{"formula": "Sc2NS", "sg": "P63/mmc, hexagonal", "case": "neutral N antisite on the S site (N_S), 32-site supercell, all Δμ = 0 relative to the elemental phases", "xc": "AM05", "remark": "doubtful: it includes the strain energy of another functional's geometry", "defect formation enthalpy ΔH_f [eV]": 1.80}
{"formula": "low quartz (SiO2)", "case": "(0001)-oriented surface, d_slab = 5.5 Å", "xc": "LDA", "remark": "doubtful: it includes the strain energy of another functional's geometry", "surface formation energy [J m⁻²]": 2.55, "observed": "SiO2 (quartz, P3121): mean surface energy = 0.78 J/m² (powder)"}
{"formula": "IrBiS", "sg": "Pca21, orthorhombic", "case": "(1 0 0)-oriented surface, d_slab = 6.1 Å", "xc": "r2SCAN+rVV10+SOC", "remark": "doubtful: it includes the strain energy of another functional's geometry", "surface formation energy [J m⁻²]": 1.10}
{"formula": "ordered Cs0.5Rb0.5SbS2", "sg": "C2, monoclinic", "case": "(1 0 0)-oriented surface, d_slab = 19.7 Å", "xc": "optPBE-vdW", "CBM depth below vacuum [eV]": 2.97}